r2SCAN+D3(BJ) run on MgZn2O3 [P-3m1], (11-20) face, 7.5 Å thick film finished: surface energy per unit area = 2.3 J/m^2